Q: What does LAK on r2SCAN geometries give for an O atom (bonded to 2 Ga and 1 Zn; 3.44 Å from the defect) at an O vacancy holding two H (charge 0; as two H on metals; the missing O was bonded to 1 In, 1 Ga and 1 Zn; nearest metals Ga at 1.7 Å, Zn at 1.8 Å, In at 2.7 Å, Zn at 2.8 Å and In at 3.5 Å) in InGaZnO₄ (amorphous, low density, 5.24 g/cm³) (remark: such values missed their lab check; a learned potential made the glass)?
A: The quadrupole coupling C_Q of ¹⁷O is 4.13 MHz.